Calculated properties

monoclinic SiGeAs2O [P21, monoclinic] was studied in GGA-PBE (remark: doubtful: it includes the strain energy of another functional's geometry), where its energy of mixing from Si2As2O and Ge2As2O in the Cmc21 structure equals -9.107 meV/atom. SiGe3As4O2 [P1] was studied in GGA-PBE (remark: doubtful: it includes the strain energy of another functional's geometry), where its energy of mixing from Si2As2O and Ge2As2O in the Cmc21 structure equals -3.902 meV/atom.